Calculated properties

r²SCAN, against HSE06's band edges predicts that a hydrogen interstitial defect (Hᵢ) in B4 ZnO has an E_f(H_i⁺) at the VBM referenced to H₂(g) of -0.62 eV.

r²SCAN, against HSE06's band edges gives interstitial H in BaSr3Ti4O12 (I4mm) an E_f(H_i⁺) at the VBM referenced to H₂(g) of -1.23 eV.